DFT results

| Compound | Symmetry | Theory | Maximum spin magnetic moment on a single atom [μB] |
|---|---|---|---|
| bismuth ruthenium aluminum oxide (Bi2RuAlO6) | R-3 | DFT-HSE06 | 0.760 |